Calculated properties

* Ca2PtN2 [Immm, orthorhombic], neutral vacant Ca site: r2SCAN meta-GGA M_tot(with vacancy) − M_tot(pristine) 0.00 Bohr magnetons